DFT results

[rev-vdW-DF2] Mo((CH3)3CN)2(N(CH3)2)2 adsorbed on Mo/Si-terminated tetragonal MoSi2(110): shortest bond from adsorbate Mo to surface Si = 2.52 Å, shortest bond from adsorbate Mo to surface Mo = 2.98 Å, shortest bond from adsorbate H to surface Mo = 2.09 Å, shortest bond from adsorbate N to surface Mo = 1.94 Å, C-C bond length within the adsorbate = 1.54 Å, longest Mo-N bond length within the adsorbate = 2.35 Å